| Crystal | Space group | System | Functional | Remark | γ_surf [J/m^2] |
|---|---|---|---|---|---|
| CoNi₃Cu₂ | P4mm, no. 99 | (110) slab, thickness t = 7.0 Å | GAM | doubtful: it includes the strain energy of another functional's geometry | 2.00 |
| Ti₃Ir₂NiIn₂Al | Amm2, no. 38 | (010) slab, thickness t = 6.3 Å | r2SCAN-L | doubtful: it includes the strain energy of another functional's geometry | 1.74 |
| NbV₂W₃Mo₆ | Cmmm, no. 65 | (010) slab, thickness t = 14.0 Å | PET-OMAD-S (machine-learned potential) | - | 3.67 |
| AlBN₂ | P4̄m2, no. 115 | (100) slab, thickness t = 7.0 Å | PBEsol | - | 2.13 |
| VCrRuGa | F4̄3m, no. 216 | (110) slab, thickness t = 8.4 Å | PET-OMat-S (machine-learned potential) | - | 2.03 |
| Mo₃Ge₂Si₄ | I4/mmm, no. 139 | (001) slab, thickness t = 11.9 Å | PBEsol | - | 2.63 |
| Ti2GeO6 | P42/mnm | (001) surface, 13.2 Å film | SevenNet-0+D3(BJ) (machine-learned potential) | - | 1.93 |
| YScAgCu | F-43m | (110) surface, 9.7 Å film | r2SCAN | - | 1.13 |
| RuNi₄Al₅ | C2/m, no. 12 | (100) slab, thickness t = 5.9 Å | HISS | doubtful: it includes the strain energy of another functional's geometry | 2.08 |
| Y₃NiZn₂Al₃ | P6̄2m, no. 189 | (101̄0) slab, thickness t = 18.0 Å | PBEsol | - | 1.44 |
| U₂Ru₂Sn | P4/mbm, no. 127 | (100) slab, thickness t = 7.5 Å | MACE-MPA-0 (machine-learned potential) | - | 1.55 |
| RbPtO₆I | P312, no. 149 | (112̄0) slab, thickness t = 5.2 Å | TM | doubtful: it includes the strain energy of another functional's geometry | 0.89 |